DFT results

[DFT-r2SCAN] ZnCu3 (P63/mmc): nearest-neighbour spacing d(Cu–Cu) = 2.54 Å, closest Cu–Zn contact distance = 2.56 Å
[DFT-r2SCAN] Os2YbP2 (I4/mmm): closest Os–P contact distance = 2.34 Å, closest Yb–P contact distance = 3.12 Å